Q: What does PET-OMat-S (machine-learned potential) give for TaCoNi2Si5 (Imm2)?
A: The volume is 13.9 Å³ per atom.

Task: estimate the PBEsol+SOC result for CaLiP (P63/mmc).
Answer: hole mass (harmonic mean over directions) 0.251 m_e

Q: What does DFT (PBEsol) give for PtO2 (Pa-3) (+1.2% biaxial strain in the (111) plane)?
A: The energy relative to the unstrained cell is 3.844 meV/atom and the mean in-plane stress, positive in tension is 5.493 GPa.

Task: estimate the DFT (PBEsol) result for Si2CO6 (C2).
Answer: calculated band gap 6.13 eV

Q: What does MACE-MPA-0 (machine-learned potential) give for Hf2ZrNi4Sb4 (I-42m, tetragonal)?
A: The lowest optical phonon at the zone centre (negative if imaginary) is 85.31 cm⁻¹.

Q: What does AM05 give for RuPt6Ag3 (P3m1)?
A: The density of states within about 0.2 eV of the Fermi level is 1.005 states/eV per atom.

Task: estimate the DFT (r2SCAN) result for Ba2IrRuIn4 (Amm2, orthorhombic).
Answer: density of states within about 0.2 eV of the Fermi level 0.608 states/eV per atom

Task: estimate the hybrid DFT (HSE06) result for HfFeAs (P-62m, hexagonal) (remark: not the ground state).
Answer: density of states within about 0.2 eV of the Fermi level 0.395 states/eV per atom, spin polarisation near the Fermi level 44.43 % and largest spin moment on one atom 2.795 μB

Q: What does DFT (PBEsol) give for Gd2BiO2 (I4/mmm) (+4.5% shear strain between [100] and [001])?
A: The mean distance to the nearest neighbour is 2.482 Å, the shortest distance from Bi to its first shell of neighbours is 3.457 Å and the longest distance from Bi to its first shell of neighbours is 3.966 Å.

Task: estimate the evGW@r2SCAN result for aluminum niobate (P2/c, monoclinic).
Answer: calculated band gap 5.67 eV

Q: What does DFT (LDA) give for Au5Mn2Sb (I4/mmm)?
A: The density of states within about 0.2 eV of the Fermi level is 0.596 states/eV per atom and the largest spin moment on one atom is 3.690 μB.

Q: What does hybrid DFT (HSE06) give for Al4SnGeTe2 (I-4, tetragonal) (+2.4% uniaxial strain along [110])?
A: The mean electron mass is 0.21 electron masses.